With r2SCAN+rVV10//rev-vdW-DF2, we obtain for CH2CH2OH adsorbed on Ru(0001) precovered with 1.9 chd per nm² (1.59 nm² cell, chd: 1,3-cyclohexadiene) (remark: the same calculation in rev-vdW-DF2 missed its lab check on clean surfaces; the clean surface's cell may differ in width) an adsorption energy relative to that on the clean surface (positive = destabilized) of 0.44 eV.
With r2SCAN+rVV10//rev-vdW-DF2, we obtain for Ni(CH2CHCH2)Cp adsorbed on Al/Ni-terminated NiAl(110) precovered with 12.8 Al per nm² (0.94 nm² cell) (remark: the same calculation in rev-vdW-DF2 missed its lab check on clean surfaces; it binds differently on the clean surface) an adsorption energy relative to that on the clean surface (positive = destabilized) of -1.29 eV.
Calculations on Ru(CH3C(CH)C(CH2)CH3) adsorbed on Ru/Si-terminated CsCl-type RuSi(110) precovered with 14.4 Si per nm² (0.97 nm² cell) with r2SCAN+rVV10//rev-vdW-DF2 (remark: the same calculation in rev-vdW-DF2 missed its lab check on clean surfaces; the surface itself rearranges; an adsorbed state may be short-lived; it binds differently on the clean surface) yield an adsorption energy relative to that on the clean surface (positive = destabilized) of -1.37 eV.
Calculations on Cu(P(CH3)3)Cp adsorbed on Al-terminated θ-CuAl2(001) precovered with 3.3 (Cp) per nm² (1.83 nm² cell) with RPBE//rev-vdW-DF2 (remark: the same calculation in rev-vdW-DF2 missed its lab check on clean surfaces; the search may have missed a lower arrangement of the layer; it binds differently on the clean surface) yield an adsorption energy relative to that on the clean surface (positive = destabilized) of 0.96 eV.
With r2SCAN+rVV10//rev-vdW-DF2, we obtain for N2 on Mo(110) at an initial Cp coverage of 2.3 nm⁻² (1.75 nm² cell) (remark: the same calculation in rev-vdW-DF2 missed its lab check on clean surfaces; the clean surface's cell may differ in width) an adsorption energy relative to that on the clean surface (positive = destabilized) of -0.05 eV.
Calculations on Ir(hfac)(CO)2 adsorbed on Ir(211) precovered with 5.5 CH3 per nm² (1.82 nm² cell, hfac: hexafluoroacetylacetonate) with RPBE//rev-vdW-DF2 (remark: the same calculation in rev-vdW-DF2 missed its lab check on clean surfaces; an adsorbed state may be short-lived) yield an adsorption energy relative to that on the clean surface (positive = destabilized) of 2.59 eV.
With rev-vdW-DF2, we obtain for CH3CHOH adsorbed on Rh(111) precovered with 1.9 (MeCp) per nm² (1.57 nm² cell) (remark: this method missed its lab check on clean surfaces; the clean surface's cell may differ in width) an adsorption energy relative to that on the clean surface (positive = destabilized) of 0.14 eV.
With RPBE//rev-vdW-DF2, we obtain for Si2Cl6/CoSi2(111) (Si-terminated) with 3.4 Cp/nm² preadsorbed (1.49 nm² cell) (remark: the same calculation in rev-vdW-DF2 missed its lab check on clean surfaces; the search may have missed a lower arrangement of the layer; the clean surface's cell may differ in width) an adsorption energy relative to that on the clean surface (positive = destabilized) of 0.20 eV.
Calculations on IrF6 adsorbed on Si-terminated IrSi(011) (axes b < a < c) precovered with 7.6 CH3 per nm² (1.57 nm² cell) with optB88-vdW//rev-vdW-DF2 (remark: the same calculation in rev-vdW-DF2 missed its lab check on clean surfaces; the layer rearranges into a higher form than its reference, and a lower one may exist; it may split as it lands) yield an adsorption energy relative to that on the clean surface (positive = destabilized) of 1.44 eV.
With r2SCAN+rVV10//rev-vdW-DF2, we obtain for MoO2Cl2 adsorbed on Si-terminated Mo3Si(110) precovered with 8.9 Si per nm² (1.35 nm² cell) (remark: the same calculation in rev-vdW-DF2 missed its lab check on clean surfaces; an adsorbed state may be short-lived; it may split as it lands) an adsorption energy relative to that on the clean surface (positive = destabilized) of 0.20 eV.
With rev-vdW-DF2, we obtain for Si2Cl6 adsorbate on the Ni/Si-terminated NiSi(111) surface carrying 1.9 C2H5C5H4 per nm² (1.54 nm² cell) (remark: this method missed its lab check on clean surfaces; the clean surface's cell may differ in width) an adsorption energy relative to that on the clean surface (positive = destabilized) of -0.06 eV.
With optB88-vdW//rev-vdW-DF2, we obtain for Al(CH3)3 on Al-terminated Al3Ti(110) with a preadsorbed N(CH3)2 density of 3.6 × 10¹⁴ cm⁻² (1.4 nm² cell) (remark: the same calculation in rev-vdW-DF2 missed its lab check on clean surfaces; an adsorbed state may be short-lived; it may split as it lands; it binds differently on the clean surface) an adsorption energy relative to that on the clean surface (positive = destabilized) of 0.21 eV.